Computed values

Within PBE+D3(BJ), the (001) facet of MgO2Sr in Pnma, orthorhombic (5.4 Å thick layer) is found to have an electron affinity χ of 2.8 eV. An Al_As[0] center (next to 1 Ga and 3 In) in AlAs4GaIn2 in R3m, rhombohedral (32 atoms per supercell) was studied in BLYP (remark: doubtful), where its total magnetization of the cell equals 0.201 μB and its largest local magnetic moment (spin contribution) equals 0.014 μB. Within PBE+D3(BJ), an atomically thin sheet of SSb2Te2 in R3m, rhombohedral (1 ML) is found to have an orientationally averaged effective hole mass (harmonic average) of 0.326 mₑ. A (010) surface slab of GeSiW (film thickness ca. 8 Å, Miller indices {001} in the underlying tetragonal lattice, Ta substitution at the outermost Ge positions) was studied in PBE, where its DOS near EF (about ±0.2 eV) equals 0.434 states/eV per atom. Within PBE+D3(BJ), a Ga_Mo center in MoS4Ta in P-6m2, hexagonal (1 out of 4) is found to have a DOS near EF (about ±0.4 eV) of 0.573 states/eV per atom. TaW2 in Fmmm, orthorhombic was studied in PBEsol, where its cell volume per atom equals 16 Å3/atom. Within r²SCAN, a V_Al[0] center (site 2 of 3) in Ag2Al5 in R-3m, rhombohedral (28 atoms per supercell) is found to have a DOS near EF (about ±0.4 eV) of 0.315 states/eV per atom. Within PBE, RuNiAl3 in I4mm is found to have a DOS near EF (about ±0.4 eV) of 0.282 states/eV per atom. Within PBEsol, a Ca_Y center in GaN4ScY2 in R-3m, rhombohedral (1 out of 8) is found to have an energy of substitution of 2.4 eV. Within LDA, WMo3STe7 in Pm is found to have a DOS near EF (about ±0.4 eV) of 0.352 states/eV per atom. Pb3Pt4SnTi4 in P-43m, cubic was studied in PBEsol, where its cell volume per atom equals 20 Å3/atom. Within PBE, the (100) facet of tetragonal HfO2 (19.5 Å thick layer) (remark: doubtful: it includes the strain energy of another functional's geometry) is found to have a surface energy of 1.2 J/m^2. The (010) surface of Cd5HgS6 in Cm (12.6 Å film) was studied in PBE, where its electron affinity χ equals 4.7 eV. Within LAK, a V_Y[0] center in half-Heusler PdSbY (24 atoms per supercell) is found to have a calculated largest gap near EF of 0.380 eV and a calculated gap between the highest occupied and lowest unoccupied levels of 0.000 eV. As2Ga6P3Sb in P3m1, trigonal was studied in SevenNet-0 (machine-learned potential), where its arithmetic mean of the Voigt and Reuss shear moduli equals 25.06 GPa, its Young's modulus (Voigt–Reuss–Hill average) equals 66.18 GPa, its elastic stiffness coefficient c11 equals 96.30 GPa, its elastic stiffness coefficient c12 equals 43.98 GPa, its elastic stiffness coefficient c13 equals 40.97 GPa and its elastic stiffness coefficient c33 equals 108.9 GPa. Within rev-vdW-DF2, a neutral N vacancy (next to 6 Ti) in Ti2NbMoN4 in P3m1 (32-atom cell, from the pure elements) (remark: doubtful: it includes the strain energy of another functional's geometry) is found to have a formation energy of 3.9 eV.